compound  case  functional  remark  NQCC C_Q for ¹⁷O [MHz]
a-InGaZnO4 (cooling rate 270 K/ps)  O atom (bonded to 1 Ga and 2 Zn at 1.84 to 1.92 Å), defect-free, quenched sample 1  LAK on r2SCAN geometries  such values missed their lab check; a learned potential made the glass  4.45